We ran BLYP on Hf2AgCu(110) surface in P4mm (14.1 Å thick film) and found that its WF is 3.89 eV. When Ag7In3(110) surface in C2/m (8.1 Å thick film) is calculated with HISS, the WF is 4.22 eV. When a (001) thin film of La4GeSb (roughly 9 angstroms thick, using the ordered phase's crystallographic axes, outermost antimony atoms replaced by bismuth) is calculated with LDA, the WF is 3.88 eV. When Ba2LaRh(101) surface in P4/nmm (12.0 Å thick film) is calculated with HSE (remark: doubtful), the WF is 2.38 eV. When the (100) surface of BaFe2Se4 in I4/m (3.8 Å film) is calculated with r²SCAN, the WF is 4.86 eV. We ran r²SCAN on Au2Cu13(001) surface in P-1 (11.0 Å thick film) and found that its WF is 4.52 eV. When a (11-20) thin film of Fe6Co (~10 Å thick ({321} of the parent cubic lattice), outermost Fe replaced by Ru) is calculated with GGA-PBEsol, the WF is 4.81 eV. When the (10-10) surface of Sc3AsS2 in P-3m1 (12.9 Å film) is calculated with HSE, the WF is 3.62 eV. We ran BEEF-vdW on Cs2WBr6(111) surface in Fm-3m (6.1 Å thick film) and found that its WF is 4.23 eV. When a 2D sheet of SnGeIn4Te8 in C2/m (1-layer slab) is calculated with r²SCAN+rVV10, the WF is 5.22 eV. When the (100) surface of TaPd2 in Immm (4.3 Å film) is calculated with rev-vdW-DF2, the WF is 4.68 eV. We ran GGA-PBEsol on the (010) surface of Ca2NiC2 in P-3m1 (6.6 Å film) and found that its WF is 3.11 eV. We ran GGA-PBEsol on the (11-20) surface of Ce2O2S in P-3m1 (5.9 Å film) and found that its WF is 2.27 eV. We ran LDA on RuPd2NiGe2(001) surface in P42/nmc (6.4 Å thick film) and found that its WF is 4.96 eV. We ran r²SCAN on the (010) surface of VRh5 in Cmmm (16.9 Å film) and found that its WF is 4.67 eV. We ran GGA-PBEsol on the (010) surface of BaAu2GeTe4 in I222 (15.9 Å film) and found that its WF is 4.70 eV.